Simulation summary

the (10-10) Ba2Mg6Sn3 surface [P-62m, hexagonal] (7.6 Å film) was studied in HISS, where its electronic DOS in a window of about ±0.2 eV centered on the Fermi energy equals 0.283 states/eV per atom.
Within HISS, the (10-10) Co2Ag surface [P-3m1, trigonal] (4.5 Å film) is found to have an electronic DOS in a window of about ±0.2 eV centered on the Fermi energy of 0.201 states/eV per atom, a DOS spin polarization near E_F of 1.15 % and a largest local spin magnetic moment μ_spin of 2.249 μB.
A neutral Sb interstitial in In3Ga4Sb7 [P1] (28-atom cell) was studied in r²SCAN, where its computed widest gap in the density of states around E_F equals 0.362 eV and its computed electronic gap between occupied and empty levels equals 0.000 eV.
Within r²SCAN, Mn incorporated on the Co sublattice (Mn_Co) (site 1 of 3) in FeCo3B4 [Pm, monoclinic] (1 in 12) is found to have a substitution energy E_sub of -0.01 eV.
Within AM05, Mg3La3Cu3As2P4 [Cm] (remark: doubtful: it includes the strain energy of another functional's geometry) is found to have a formation energy from the elements of -0.86 eV per atom.
Within PBEsol, MnPd4Al5 [P4/mmm, tetragonal] is found to have a formation energy from the elements of -0.75 eV per atom.
Within mBEEF, Bi substituting for Sn in ScPt9Sn2 [P4/mmm] (1 in 4) is found to have an electronic DOS in a window of about ±0.4 eV centered on the Fermi energy of 0.413 states/eV per atom.
the (110) V3Fe2 surface [P4/mmm, tetragonal] (8.1 Å film) was studied in r²SCAN (remark: doubtful), where its net magnetic moment μ equals 0.20 μB per atom.
Within LDA, a film with its surfaces parallel to the (110) planes of YbIr (about 12 Å thick) is found to have an electronic DOS in a window of about ±0.2 eV centered on the Fermi energy of 3.940 states/eV per atom.
Within HSE06, a film with its surfaces parallel to the (100) planes of SrAu4ZnIn (about 7 Å thick, with Cu for the outermost Au) is found to have a computed E_gap of 0.00 eV.
the (110) MgRuRhSi surface [F-43m, cubic] (10.5 Å film) was studied in r2SCAN+SOC, where its electronic DOS in a window of about ±0.2 eV centered on the Fermi energy equals 0.433 states/eV per atom.
Cl incorporated on the F sublattice (Cl_F) (site 1 of 2) in Rb3SbF6 [R3, rhombohedral] (1 in 24) was studied in HSE06, where its computed widest gap in the density of states around E_F equals 5.367 eV and its computed electronic gap between occupied and empty levels equals 5.367 eV.